According to scalar-relativistic r²SCAN, a free pair of neutral chromium and bismuth atoms (lowest electronic state found, relative to the separate atoms) (remark: not checked against measurements; lacks spin-orbit coupling, which matters here) has an interaction energy (1.1 Å apart) of 133.9 eV, an interaction energy (1.2 Å apart) of 89.60 eV, an interaction energy (1.3 Å apart) of 59.39 eV, an interaction energy (1.4 Å apart) of 39.67 eV, an interaction energy (1.5 Å apart) of 26.14 eV and an interaction energy (1.6 Å apart) of 17.15 eV.
At the rev-vdW-DF2//r²SCAN+rVV10 level, the etch reaction SnF4(s) + 2 PMe3(g) → SnF4(PMe3)2(g) of SnF₄ in its bulk form in I4/mmm (remark: only r2SCAN+rVV10 has a lab check's verdict) shows an overall reaction energy per atom removed of -0.94 eV.
At the scalar-relativistic LDA level, a free pair of neutral silicon and bromine atoms (lowest electronic state found, relative to the separate atoms) (remark: not checked against measurements) shows an interaction energy (0.2 Å apart) of 9251.9 eV, an interaction energy (0.25 Å apart) of 5759.6 eV, an interaction energy (0.3 Å apart) of 3738.9 eV, an interaction energy (0.35 Å apart) of 2539.6 eV, an interaction energy (0.4 Å apart) of 1802.0 eV and an interaction energy (0.45 Å apart) of 1327.3 eV.
At the DFT-r2SCAN level, a free-standing 0.68 nm thick (110) film of Ir in Fm-3m (5 atomic layers, with 9.5 N atoms/nm² adsorbed in an ordered layer on the top face, 300 K, current along [1-10], by projection on atomic spheres) (remark: the adsorbed layer is unstable against desorbing as molecules) shows a share of the ballistic conductance (on the adsorbed N) of 1.9 %, a share of the ballistic conductance (layer 1 from the top) of 17.6 %, a share of the ballistic conductance (layer 2 from the top) of 19.2 %, a share of the ballistic conductance (layer 3 from the top) of 14.8 %, a share of the ballistic conductance (layer 4 from the top) of 22.3 % and a share of the ballistic conductance (layer 5 from the top) of 24.3 %.
According to harmonic transition-state theory on optB88-vdW//rev-vdW-DF2, Ni(NO)(a) → Ni(a) + NO(a) on the (111) face of NiSi exposing both Ni and Si (remark: the same calculation in rev-vdW-DF2 missed its lab check on barriers; the surface itself rearranges) has a log10 of the forward rate constant in s⁻¹ (200 °C) of 5.2, a log10 of the forward rate constant in s⁻¹ (300 °C) of 6.3, a log10 of the forward rate constant in s⁻¹ (400 °C) of 7.0 and a log10 of the backward rate constant in s⁻¹ (300 °C, per site at unit coverages) of 0.8.
At the r²SCAN+rVV10 level, single Sc atom on free-standing monolayer 1H-MoSe₂ with a single Mo vacancy (remark: this method missed its lab check) shows a binding energy (at its deepest site, against the free atom, positive if bound) of 10.52 eV, an energy relative to bulk Sc (at its deepest site) of -6.32 eV and an energy relative to an adatom on the pristine sheet (at its deepest site) of -8.52 eV.
According to B2GP-PLYP-D3(BJ)//ωB97X-D3(BJ), the gas-phase dissociative ionization e⁻ + SiHBrI2 → SiBrI2 + H⁺ + 2 e⁻ (remark: not checked against measurements) has a thermochemical threshold energy at 0 K of 17.05 eV.
According to RPBE, Ni5/Ta(110) (unreacted with the surface) (remark: the same calculation in r2SCAN+rVV10 missed its lab check) has an energy of the heaped or upright form less the flat-lying form of 1.67 eV.
According to r²SCAN+rVV10, a vacuum-separated ZrO₂ (111) slab containing 5 cation planes and constructed from the non-centrosymmetric orthorhombic structure (space group Pca2_1) (polar axis c, with 3 NH3 taken up on each face per 46 Å² cell) (remark: not checked against measurements) has a change from the bulk in the spacing between cation layers 1 and 2 (counted from the polarization's positive face) of -2.6 %, a change from the bulk in the spacing between cation layers 2 and 3 (counted from the polarization's positive face) of 1.0 %, a change from the bulk in the spacing between cation layers 3 and 4 (counted from the polarization's positive face) of 0.6 % and a change from the bulk in the spacing between cation layers 4 and 5 (counted from the polarization's positive face) of -0.1 %.
At the ωB97M-V/SMD//B3LYP-D4 level, the aqueous cleavage of the Si-Sb bond of SiH2(OH)-SbH2 (a cluster model of antimony-doped silicon) by HF (3 further explicit waters, etchant at 1 mol/L, associative path) (remark: this method missed its lab check) shows an electronic energy of the product complex relative to the separated reactants of -113.6 kJ/mol.
At the r²SCAN+rVV10 level, MoO₂Cl₂ adsorbed on hydroxylated rutile SnO₂(110), with 4.7 terminal OH and 4.7 bridging OH per nm² (coverage 0.78 per nm², intact) shows a deformation energy of the surface of 1.07 eV, a deformation energy of the adsorbate of 1.33 eV, an interaction energy of the deformed adsorbate and surface of -3.40 eV, a nonlocal dispersion term of the adsorption energy of -0.40 eV, a zero-point energy change on adsorption of 0.03 eV and a highest harmonic wavenumber of the adsorbate of 1013 cm-1.
According to r²SCAN+rVV10, a vacant N site at the (112̄0)-oriented 180° domain wall in w-AlN (the armchair inversion boundary, charge +1, one defect per 107 Å² of wall, wall moving held flat) (remark: not checked against measurements; uncorrected for its images' field, which can attract the wall) has a barrier for the wall to step through the defect (easier direction) of 1.827 eV, a barrier for the wall to step through the defect (harder direction) of 1.827 eV, a highest overall climb for the wall to pass the defect (easier direction) of 2.282 eV and a highest overall climb for the wall to pass the defect (harder direction) of 2.304 eV.
At the B2GP-PLYP-D3(BJ)//ωB97X-D3(BJ) level, the gas-phase dissociative ionization e⁻ + PMe2(NEt2) → PMe2⁺ + NEt2 + 2 e⁻ (remark: not checked against measurements) shows a thermochemical threshold energy at 0 K of 10.81 eV.
At the rev-vdW-DF2 level, the reaction of adsorbed RhF with adsorbed H to give adsorbed Rh and adsorbed HF on Al/Rh-terminated RhAl(110) (remark: the saddle is only one stage's, and another may be higher; DFT didn't follow the whole path) shows a Rh-F distance in the transition state (breaking bond) of 2.06 Å, a F-H distance in the transition state (forming bond) of 1.44 Å, a magnitude of the transition state's imaginary frequency (rigid slab) of 588 cm-1, a net Bader charge on the adsorbate in the transition state of -1.10 e and a zero-point correction to the forward barrier of -0.05 eV.
According to DFT-r2SCAN, Li(Si) in moly disilicide in I4/mmm, tetragonal has a Bader charge of Li of 0.82 e, a magnetic moment of Li of 0.0 μB, a relaxation volume of 0.2 Å³, a shortest Li-Si distance of 2.49 Å and a shortest Li-Mo distance of 2.67 Å.
According to B2GP-PLYP-D3(BJ)//ωB97X-D3(BJ), the gas-phase dissociative ionization e⁻ + n-C3F7OCF=CF2 → CF3CFCF2OCFCF2 + F⁺ + 2 e⁻ (parent molecule: perfluoro(propyl vinyl ether)) (remark: this method's mean absolute error is over its lab check's limit) has a thermochemical threshold energy at 0 K of 22.25 eV.
According to DFT-r2SCAN, an O atom (bonded to 1 In and 3 Zn at 1.97 to 2.21 Å) in indium zinc oxide (amorphous, 1 In per 3 Zn) (defect-free, quenched sample 1) (remark: such values missed their lab check; a learned potential made the glass) has a quadrupole coupling C_Q of ¹⁷O of 3.15 MHz and a field-gradient asymmetry η of 0.88.
At the HSE06 (relaxed in HSE06) level, nitrogen incorporated in place of oxygen in an amorphous Ga-Zn-O network (Ga-to-Zn ratio of 1 to 5) (at an O site originally bonded to Ga at 1.80 Å, Zn at 1.89 Å, Zn at 1.98 Å) (remark: a learned potential made the glass; not checked against measurements, and a related check on crystals missed; one site in one model) shows a transition level below conduction band (+1/0) of 1.47 eV, a transition level below conduction band (0/-1) of 0.25 eV, a transition level above valence band (+1/-1) of 1.67 eV, a transition level above valence band (+1/0) of 1.06 eV and a transition level above valence band (0/-1) of 2.28 eV.
At the r²SCAN+rVV10//rev-vdW-DF2 level, the reaction AlH(acac)* → Al(acac)* + H* on Al/Co-terminated CoAl(110) (acac: acetylacetonate) (remark: this method puts whole depositions too far uphill; the slab's lower magnetic state isn't used) shows a reaction energy (each species adsorbed separately) of -0.04 eV.
At the r²SCAN-D4//ωB97X-D3(BJ) level, the gas-phase dissociative ionization e⁻ + ZnH(NHtBu) → ZnH⁺ + NHtBu + 2 e⁻ (remark: not checked against measurements) shows a thermochemical threshold energy at 0 K of 11.28 eV.
According to DFT-r2SCAN, P(O) in baddeleyite-type hafnium(IV) oxide (on the O site with 3 Hf neighbours at a mean 2.08 Å, net spin 1 μB at charge 0 and 0 μB at charge -1) (remark: one charge is never the lowest (negative U); such barriers missed their lab check, and real ones can be far lower) has a classical capture barrier from the configuration-coordinate curves (electron capture at charge 0) of 0.36 eV and a Marcus capture barrier (electron capture at charge 0) of 0.37 eV.
According to r²SCAN+SOC + Boltzmann transport, YMgCu₄ in F4̄3m, cubic (remark: the same calculation in r2SCAN missed its lab check) has a phonon-limited resistivity at 295 K of 13.3 μΩ cm, a phonon-limited resistivity at 373 K of 17.3 μΩ cm and a phonon-limited resistivity at 673 K of 33.2 μΩ cm.
At the DFT-HSE06 level, Si(O) in c-diindium trioxide (remark: may be too deep; an unsure finite-size correction; a charge may not be stable; the host's gap may be too narrow; a less sure level) shows a transition level above valence band (+6/+5) of 1.72 eV and a transition level below conduction band (+6/+5) of 0.88 eV.
According to PBEsol ΔSCF on r²SCAN+rVV10 geometries, a C atom (in a molecule with no bond to the surface; bonded to H and 2 C; one of 5 alike) of intact adsorbed PhSH on a-SiO₂ (4.1 OH/nm²) (coverage 0.69 per nm²) (remark: its lab check passed, but had no case like this; one small patch, and a learned potential made the glass; the surface is metastable, as it has a lower form) has a core-level C 1s binding energy (from the vacuum level of the adsorbate-free surface, calibrated to one measured line) of 289.64 eV.
According to r²SCAN+rVV10, MoCl5 adsorbed on a full inhibitor layer of bis(dimethylamino)dimethylsilane (bound by SiMe2(NMe2)2 + H* → SiC4H12N* + C2H7N; 1.9 per nm²), less one molecule per cell, on disordered RuO2 layer on Ru(0001), with 3.8 OH per nm² (a model of ruthenium's native oxide) (1.57 nm² cell) (remark: its electronic state is in doubt; one patch of a glass that a learned potential made) has a shortest distance from the molecule's Cl to the surface's Ru of 2.45 Å, a shortest distance from the molecule's Mo to the surface's O of 1.89 Å, a height of the precursor's Mo above the undisturbed layer's top heavy atom of -1.0 Å and a net Bader charge of the adsorbed molecule of -0.50 e.
At the r²SCAN-D4/SMD//B3LYP-D4 with no outer waters level, the ligand-exchange equilibrium [WO₃(OH)]⁻ + C₆H₈O₇ ⇌ [WO₂(C₆H₆O₇)(OH)]⁻ + H₂O in water (ligand, in any protonation state: citrate) (remark: not checked against measurements, and ωB97M-V/SMD's mean absolute error on binding constants is 8.1 log units) shows a log10 of the equilibrium constant at 25 °C of 9.0.
At the r²SCAN+rVV10//rev-vdW-DF2 level, the reaction MoH2Cp2* → MoH2(Cp)* + (Cp)* on Mo(110) precovered with 4.6 H per nm² (1.75 nm² cell) (remark: the same calculation in rev-vdW-DF2 missed its lab check on clean surfaces' barriers; the clean surface was searched harder than the layer; the clean surface's value is doubtful) shows an energy of the transition state less that on the clean surface, both relative to the gas of 0.12 eV.
At the PBEsol with a finer k-mesh on r²SCAN+rVV10 geometries level, the Cu(001)/P4mm-PbTiO₃(001)/Cu(001) junction in short circuit (17 cation planes thick, ending in PbO, fcc Cu strained to fit the film, abrupt single-domain model) (remark: the same calculation in r2SCAN+rVV10 missed its lab check; the electrode is strained by up to 8.7%; a band edge is near the Fermi level in r2SCAN+rVV10, so carriers may spill into the film; includes any change in the interface's bonding) shows a change in the electron barrier on polarization switching (pointing away from the electrode minus toward it) of 1.08 eV.
According to ωB97X-D3(BJ), gaseous YCp3⁻ (doublet, anion of: tris(cyclopentadienyl)yttrium) (remark: more diffuse functions might bind the anion more) has a Hirshfeld charge on the Y atom of 0.38 e, a Hirshfeld charge on each cyclopentadienyl ligand of -0.46 e, a Hirshfeld spin population on the Y atom of 0.58 and a Hirshfeld spin population on each cyclopentadienyl ligand of 0.14.
At the transition-state theory on optB88-vdW//r²SCAN+rVV10 (no better than guessing on published processes) level, the initial uptake of (2,4-dimethylpentadienyl)(ethylcyclopentadienyl)ruthenium after the inhibitor acetylacetone (enol) (100 Pa; a layer with a one-molecule gap in each cell wherever it stays) on bare Ru(0001) as against amorphous SiO₂ with 4.1 × 10¹⁴ OH/cm² (precursor at 10 Pa) (remark: r2SCAN+rVV10 missed its lab check on sticking probabilities; first steps on ideal surfaces, not a film's selectivity; one patch of a glass that a learned potential made; the slab has a lower form; this approach missed its lab check on selectivity; uptake on Ru(0001) may be too high; uptake on SiO2 is rough) shows a log10 of the uptake rate on Ru(0001) over that on SiO2 (250 °C) of 4.1 and a log10 of the uptake rate on Ru(0001) over that on SiO2 (350 °C) of 2.7.
At the r²SCAN ΔSCF level, the nearest metal to an H on metal at an O vacancy holding one H (charge +1) in reduced-density amorphous InGaZnO₄ (ρ = 5.24 g cm⁻³) (remark: not checked against measurements; a learned potential made the glass; without the cell's charged background, about 0.2 eV higher per unit of positive charge; some sites aren't minima in HSE06; some sites include a lasting rearrangement of the glass) shows a core-level Ga 2p binding-energy shift (relative to its element's mean in the defect-free film, mean over 13 sites where that is Ga) of 0.19 eV, a core-level Ga 2p binding-energy shift (relative to its element's mean in the defect-free film, lowest of 13 sites where that is Ga) of -0.32 eV, a core-level Ga 2p binding-energy shift (relative to its element's mean in the defect-free film, highest of 13 sites where that is Ga) of 0.59 eV, a core-level Zn 2p binding-energy shift (relative to its element's mean in the defect-free film, mean over 7 sites where that is Zn) of 0.32 eV, a core-level Zn 2p binding-energy shift (relative to its element's mean in the defect-free film, lowest of 7 sites where that is Zn) of 0.00 eV and a core-level Zn 2p binding-energy shift (relative to its element's mean in the defect-free film, highest of 7 sites where that is Zn) of 0.87 eV.
According to ωB97M-V//ωB97X-D3(BJ), the gas-phase reaction between WOCl₄ and atomic H yielding WOCl₃ and HCl by abstraction (remark: this method missed its lab check on transition metals' reaction enthalpies; strong spin-orbit coupling is left out) has a reaction enthalpy at 298 K of -161.1 kJ/mol, a Gibbs energy of reaction at 100 °C and 1 bar of -186.6 kJ/mol, a Gibbs energy of reaction at 200 °C and 1 bar of -192.8 kJ/mol, a Gibbs energy of reaction at 300 °C and 1 bar of -198.6 kJ/mol and a Gibbs energy of reaction at 400 °C and 1 bar of -204.1 kJ/mol.